Simulation summary

Compound  Symmetry  Case  Method  Remark  Result
a-InGaZnO (In:Ga:Zn = 2:1:2)  -  In atom (bonded to 6 O; 3.78 Å from the defect) at an O vacancy holding one H (charge -1; as H on metal; the missing O was bonded to 3 In and 1 Ga; nearest metals Ga at 1.8 Å, In at 2.2 Å, In at 2.4 Å, In at 2.5 Å and Ga at 3.4 Å)  r2SCAN meta-GGA  such values missed their lab check, which had only other elements; a learned potential made the glass; it may ionize in a larger cell; metals trap two of the electrons, and in HSE06 such forms are almost never as stable as charge +1  ¹¹⁵In quadrupolar coupling constant C_Q -263 MHz; asymmetry ηQ of the quadrupole coupling tensor 0.74
free-standing (001) slab of antipolar orthorhombic (Pbca) ZrO2 with 6 cation layers  -  indexed on a 10.1 × 5.3 × 5.1 Å cell, bare, doped with 2 N for O and 1 O vacancy per 53 Å² cell, dopants in the outermost cation layer  r2SCAN on r2SCAN+rVV10 geometries  the same calculation in r2SCAN+rVV10 missed its lab check; includes a lasting rearrangement of the host; the doped film is only metastable with the dopants in the middle; includes a rearrangement of a face with the dopants in the middle  segregation energy relative to dopants at the film center (negative when segregation is favored) -0.481 eV per N
TiSi2  Cmcm  beryllium diffusing by the vacancy mechanism, replacing silicon, paired with a silicon vacancy, with a < c < b  optB86b-vdW on r2SCAN geometries  not checked against measurements; activation energies built on it missed their lab check  barrier to migration parallel to the (010) plane 0.96 eV; Em (3D), upper bound 1.68 eV; energy of the highest solute–vacancy exchange transition state above the lowest-energy solute–vacancy pair 0.96 eV
antiparallel bilayer of GaSe-type AlSe on ZrS2 midway between AbC AccA and AbC BaaB stacking  -  bottom-up stacking notation, uppercase anions, strained into a commensurate 1×1 cell  rev-vdW-DF2  not checked against measurements  potential step (top vacuum minus bottom vacuum) 90.2 mV
amorphous In-Ga-Zn oxide (In:Ga:Zn = 2:1:3)  -  Ga atom (bonded to 5 O; 3.93 Å from the defect) at an O vacancy holding two H (charge 0; as two H on metals; the missing O was bonded to 4 In; nearest metals In at 2.2 Å, In at 2.3 Å, In at 2.4 Å, In at 2.8 Å and Zn at 3.0 Å)  HSE06 on r2SCAN geometries  such values missed their lab check; a learned potential made the glass  ⁷¹Ga QCC (C_Q) -6.1 MHz
GaN  -  calcium at the gallium position paired with interstitial fluorine, charge -1, spin 1/2, about C1 symmetry, nucleus: Ga with 4 N at 1.93 to 1.97 Å, 1.97 Å from the atom with the most spin  r2SCAN on HSE06 geometries  -  ⁶⁹Ga quadrupole coupling constant 19.0 MHz; N↑ − N↓ in the atom's Voronoi cell -0.008 electrons
rutile-type TiO2 with 1 Nd and 1 Ta substituted on the Ti sublattice per 16-formula-unit cell  -  energetically preferred among the configurations studied, no residual stress, space group No. 8 (Cm), a ≤ b (ideal rutile host axes), monodomain at 0 K with strain held fixed  r2SCAN+rVV10 with PBEsol's Born charges and ε∞  this method missed its lab check; the rutile cell is partly reconstructed; the rutile cell can't hold a distortion that may lower it; the cell is polar, so this may be a frozen ferroelectric's response; undoped rutile TiO2 comes out much too soft  large-signal permittivity along b over ±1 MV/cm 225; field-induced polarization at 1 MV/cm along the b axis, for the stiffer field polarity 18.22 μC/cm2; energy storage density at 1 MV/cm along b, in the stiffer direction 9.11 J/cm³; induced dipole moment per unit volume at 1 MV/cm along the dielectrically softer sense of b 21.46 μC/cm2; b-axis energy storage density (ESD) at 1 MV/cm in the softer sense 10.17 J/cm³
hydroxylated wurtzite ZnO(0001) with 5.6 bridging OH per nm²  -  etch step *Zn + *OH + HF(g) + HF(g) → *Zn-F + HF(g) + H2O(g) (HF turning OH into H2O, with a second HF as the proton's relay), A_cell = 1.08 nm²  HSE06-D3(BJ)//r2SCAN+rVV10  not checked against measurements; the polar slab has an unscreened field  ΔE_rxn with reactants and products at infinite separation -0.42 eV; ΔE_rxn (separated reactants → separated products, best site found) -0.49 eV
the reaction Rh(acac)3* → Rh(acac)2* + acac* on Rh(111) precovered with 11.4 Al per nm²  -  1.57 nm² cell, acac: acetylacetonate  harmonic transition-state theory on rev-vdW-DF2  this method missed its lab check on clean surfaces' barriers; the surface itself rearranges; the layer has a lower arrangement that the search missed; the barrier may be far too high, as the path may not begin at the reactant's lowest pose; the search may have missed a lower arrangement of the layer; the path may rise further; only an estimate, as no saddle converged; may be too fast, as any rise to the separated fragments isn't counted; further bonds break past the saddle  log10 kf(200 °C) in s⁻¹ -17.8; log10 kf(300 °C) in s⁻¹ -11.8; log10 kf(400 °C) in s⁻¹ -7.7
a-InGaZnO (In:Ga:Zn = 3:1:1)  -  O atom (neighbours Ga at 1.89 Å (which has 4 O), Zn at 2.03 Å (4 O), In at 2.23 Å (5 O), In at 2.39 Å (6 O)), defect-free quenched configuration #5, spectral broadening 1 eV, measured ZnO peak used as the energy calibration standard  r2SCAN with half a core hole  such values missed their lab check; a learned potential made the glass  oxygen K-edge photoabsorption onset (defined by σ reaching 0.25 Mb) 531.57 eV; center of gravity of the O K-edge absorption from 528 to 548 eV 538.63 eV; E_peak (O K-edge XAS, peak 1 of 3) 533.6 eV; O K-edge XAS peak position (peak 2 of 3) 539.2 eV; hν at O K-edge XAS peak 3 of 3 542.1 eV
Ni  Fm-3m  Mg on Ni's site next to a vacancy of Ni, in the lowest form on its migration path  RPBE  this method missed its lab check  P_min, lowest principal value of the elastic dipole tensor Pij (P > 0 for expansion) -1.1 eV; intermediate principal elastic dipole component (sign convention: positive = expansive) 2.1 eV; highest principal component of the elastic dipole tensor, P_max (positive for expansion of the host) 3.3 eV
shorted parallel-plate capacitor made of (0001)-oriented WZ Al0.86B0.14N and (111)-oriented, nitrogen-terminated TiN electrodes  -  8 cation planes thick, ordered alloy with zigzag chains of the rarer cation, rock-salt TiN strained to fit the film, single domain, at the interface that the polarization points toward  r2SCAN+rVV10  not checked against measurements; an electrode reconstructed; an interface reacted  interplanar distance from the film's interfacial cation layer to the nearest electrode plane 1.88 Å; out-of-plane buckling of the electrode's atomic layer adjacent to the film 0.08 Å; QTAIM charge per unit area on the closer half of the electrode -7.10 e/nm²; mean Bader charge on the outermost nitrogen atoms of the film -2.34 e; z(outermost N) − z(outermost cations) in the film (z pointing outward) -0.51 Å
alpha-Al2O3  R-3c  interstitial nitrogen, in the q = +3 charge state  r2SCAN meta-GGA  -  N–O distance to the 3 nearest O neighbors 1.44 Å; harmonic nitrogen–oxygen stretch constant for the 3 closest oxygen atoms 9.8 eV/Å²; distance between N and its nearest Al neighbour 2.16 Å; bond-stretching force constant k between N and its nearest Al neighbor 4.1 eV/Å²; 2nd shortest N-Al interatomic distance around N 2.29 Å; N–Al stretching force constant for the 2nd nearest Al atom 6.2 eV/Å²
the reaction SiH2Cl2* → SiH2Cl* + Cl* on Si-terminated Mo3Si(110) precovered with 3.7 PF3 per nm²  -  1.35 nm² cell  rev-vdW-DF2  this method missed its lab check on clean surfaces' barriers; the layer rearranges into a higher form than its reference, and a lower one may exist; an adsorbed state may be short-lived  forward activation barrier from the adsorbed reactant 0.39 eV
short-circuited W(110)/HfO2(001)/W(110) capacitor with a polar Pca2_1 film  -  8 cation planes thick, bcc W strained to fit the film, abrupt single-domain model, polarization counted from cubic fluorite, with 1 O added for each outermost cation at its top interface, polarized away from the top interface  LDA on r2SCAN+rVV10 geometries  not checked against measurements  change in the top electron barrier on going from the stoichiometric to the off-stoichiometric interface 0.22 eV
low quartz (SiO2)  -  hafnium at the silicon position paired with interstitial fluorine, most stable geometry for each charge state  r2SCAN meta-GGA  not checked against measurements  relaxation volume for q = -1, EF at the VBM 43.3 Å^3; relaxation volume of the defect with charge -1, electron chemical potential at the CBM 28.4 Å^3; linear strain dependence of the formation energy under in-plane biaxial tension on (001), defect charge -1, Fermi level pinned at the valence band edge -236 meV/%; strain derivative of the defect formation energy for uniaxial stress along [100] (tensile strain positive), charge state -1, EF at the VBM, minimum over defect orientations -139 meV/%; maximum strain derivative of the defect formation energy over orientations, uniaxial tension along [100], charge state -1, Fermi level at the VBM -60 meV/%
gas-phase dissociative electron attachment e⁻ + Ti(OMe)4(SMe2) → Ti(OMe)3(SMe2) + OCH3⁻  -  -  r2SCAN-D4//ωB97X-D3(BJ)  not checked against measurements  thermochemical threshold at 0 K 2.68 eV
Ru(0001) covered by a quarter monolayer of hcp-hollow O in a (2×2) structure  -  band of the antisymmetric deformation of CH3 bonded to Pt (4 modes per cell) at the reacting site after the step Pt(MeCp)Me3 → Pt(MeCp)Me2* + Me*, 1.0 nm² per periodic cell  rev-vdW-DF2  not checked against measurements; the product may have lower forms  IIR per cell (E ⊥ surface) 2.4 km/mol
Ga2O3 in the amorphous phase  -  O atom (bonded to 3 Ga; 3.55 Å from the defect) at interstitial H (charge -1; as a hydroxyl; nearest metals Ga at 2.4 Å, Ga at 2.5 Å, Ga at 2.6 Å, Ga at 2.6 Å and Ga at 2.9 Å)  r2SCAN meta-GGA  not checked against measurements; a learned potential made the glass; metals trap two of the electrons; includes a lasting rearrangement of the glass; without the cell's charged background, about 0.2 eV higher per unit of positive charge; with the core hole its sign may differ  initial-state contribution to the O 1s binding energy shift from the average over O atoms in the defect-free film 0.42 eV; O 1s binding energy shift in the initial-state approximation, relative to the same atom without the defect -0.07 eV
GaAs  -  gallium antisite on the arsenic site paired with silicon at the arsenic position, most stable geometry for each charge state  DD-r2SCAN  the spin is unsure  minimum principal component of the elastic dipole tensor for q = 0 (positive = expansive) -3.2 eV; P2 (q = 0), elastic dipole tensor eigenvalue with P1 ≤ P2 ≤ P3 (positive for expansion) 2.6 eV; largest principal value of the elastic dipole tensor in charge state 0 (positive for lattice expansion) 8.0 eV
saddle point for F migration into the Co/Si-terminated (100) surface of CoSi  -  1.3 F atoms per nm², between the lowest-energy site up to 2.15 Å below the surface and the lowest-energy site 2.15–4.3 Å below it  rev-vdW-DF2  the saddle leads to a state with a displaced host atom  largest shift in a host atom's position 0.96 Å; deformation energy E_def of the host lattice 2.46 eV
HfSiO4  I4_1/amd  silicon antisite on the hafnium site paired with a hafnium vacancy defect, most stable geometry for each charge state  HSE06 hybrid DFT  the supercell may bias an open shell's anisotropy; not checked against measurements  E_f(strained) − E_f(unstrained) for q = -1 at EF = E_VBM, hydrostatic ΔV/V0 = -1.5% 116 meV; E_f(strained) − E_f(unstrained) for q = -1 at EF = E_VBM, hydrostatic ΔV/V0 = +1.5% -194 meV; formation energy at -2% (001) biaxial strain relative to the unstrained crystal, charge state -1, Fermi level at the valence band maximum -247 meV; formation energy at +2% (001) biaxial strain relative to the unstrained crystal, charge state -1, Fermi level at the valence band maximum -262 meV; ΔE_form (-1% strain, uniaxial stress ∥ [100], q = -1, EF at VBM, most stable orientation) -72 meV; ΔE_form (+1% strain, uniaxial stress ∥ [100], q = -1, EF at VBM, most stable orientation) -76 meV
the reaction Al(CH2CHCH2)Cl2* → Al(CH2CHCH2)Cl* + Cl* on Al-terminated NiAl(100)  -  -  harmonic transition-state theory on optB88-vdW//rev-vdW-DF2  the same calculation in rev-vdW-DF2 missed its lab check on barriers  log10 kf(200 °C) in s⁻¹ 12.7; log10 kf(300 °C) in s⁻¹ 12.7; log10 kf(400 °C) in s⁻¹ 12.7; log10 of the reverse rate constant in s⁻¹ at 300 °C, per site at unit coverages 10.9; log10 of the reactive sticking coefficient at 300 °C 0.0
bare Al(111)  -  band of the C-C stretch of CH bonded to two C and Ru (the lower in wavenumber of 2 such; one mode per cell) at the reacting site after the step RuCp2 → Ru(C5H5)* + C5H5*, 1.1 nm² cell  DFT (PBEsol)  the product may have lower forms  ⟨d⟩ of the stretching bonds 1.432 Å
ZrO2, tetragonal, S.G. P42/nmc, cation sites 3.12% Ga and 3.12% V  -  σ = 0, single SQS configuration, Zr30GaVO64  DFT (PBEsol)  not checked against measurements  pseudocubic lattice parameter, shortest axis 5.061 Å; median of the three pseudocubic lattice parameters 5.068 Å; longest cell edge in the pseudocubic setting 5.178 Å
bixbyite In2O3  -  palladium at the indium position, charge 0, spin 1/2, on the In site with 6 O at a mean 2.18 Å, about Ci symmetry, nucleus: Pd with 6 O at 2.06 to 2.27 Å, part of the defect and with the most spin  r2SCAN on HSE06 geometries  transition-metal guests' couplings missed their lab check; the orbital term is left out, and may be large  dipolar ¹⁰⁵Pd hyperfine coupling constant T (A∥ = A_iso + 2T) -32.7 MHz
reaction Mo((CH3)3CN)2(N(CH3)2)2(g) + Si2H6(g) → MoSi2(s) + (CH3)3CNH2(g) + CH3C(CH2)CH3(g) + 2 CH3NCH2(g) + 7/2 H2(g) + 1/2 N2(g)  -  -  ωB97M(2) with measured sublimation enthalpies and rev-vdW-DF2's formation energy of the solid  the same calculation in ωB97M-V missed its lab check  change in enthalpy on reaction, ΔH, at 298 K -0.57 eV
zinc-blende GaP  F-43m  Au on Ga's site, charge -2, atom: P with 3 Ga at 2.31 Å and 1 Au at 2.39 Å, 2.4 Å from the defect  HSE06 ΔSCF on r2SCAN geometries  such values missed their lab check, which had only other elements; one k-point can split like atoms by about 0.3 eV  P 2p core-level binding energy shift from the defect-free crystal -0.99 eV
NbAl3  I4/mmm  Mo on Al's site, the lowest of the inequivalent sites  RPBE on r2SCAN geometries  not checked against measurements  heat of solution of molybdenum (references: bulk Mo and bulk Al) 1.94 eV
H interstitial near the amorphous HfO2/monolayer WS2 interface  -  5.6 Å into the amorphous HfO2 from interface 2, bonded to 1 O at charge +1, bonded to 3 Hf at charge -1, Fermi level at the VBM of monolayer WS2, against H2 molecules  HISS  one site in one model; the H stays a proton, with its electrons on the stack's own atoms; not checked against measurements  formation energy (q = 0) 2.56 eV
near-interfacial O vacancy in the Al2O3/GaAs(001) heterostructure (As-terminated substrate)  -  1.8 Å deep in a-Al2O3 from interface 1 (top As-terminated (001) surface of GaAs), 3-fold Al-coordinated site  HSE06 hybrid DFT  one site in one model; one charge is only metastable; the glass itself may hold the carrier; this method missed its lab check; includes rebonding  optical (vertical) defect level for charge -1 → 0, referenced to the valence band edge of GaAs 0.41 eV; relaxation energy after the vertical transition from charge -1 to 0 1.10 eV; configuration coordinate displacement ΔQ for the 0/-1 transition 8.0 amu^½ Å
NbB2  P6/mmm  tantalum hopping between interstitial positions  r2SCAN meta-GGA  -  QTAIM charge of Ta in the ground-state configuration 0.90 e; magnetic moment of the tantalum atom in the minimum-energy configuration 0 μB; defect-induced volume change upon relaxation, lowest-energy state 30.0 Å^3; nearest tantalum-boron separation in the lowest-energy state 2.23 Å; nearest tantalum-niobium separation in the lowest-energy state 2.56 Å